compound  symmetry  theory  net magnetization [μ_B/atom]
Rh3LaSi2  P6/mmm  r²SCAN  0.00
sodium barium orthovanadate  P3m1  r2SCAN+rVV10  0.00
Ni2Y3Ge3Si  P-62m  r²SCAN  0.00
ZrCs4Se4  I-42m  GGA-PBE  0.00
Ag2PbP2  Cmcm  r2SCAN+rVV10  0.00
MoLa2O6  C2/m  r²SCAN  0.00
PbRbPS4  P212121  r²SCAN  0.00
YSiF  Cmcm  r²SCAN  0.00
B9P11  Pm  r2SCAN+rVV10  0.00
Cu2ThLiP2  P-3m1  r²SCAN  0.00
CaMg2Pt  Cmcm  r²SCAN  0.00
Cr3TiV2O12  Cm  r2SCAN+U  0.44